When CdHgO2 (space group R-3m) is calculated with DD-RSH-CAM, the calculated Eg (direct) is 2.897 eV. We ran r2SCANh on InGaAlN₃ (space group #156) (+2% strain along the [0001] axis, no transverse cell relaxation) and found that its calculated band gap Eg is 1.68 eV.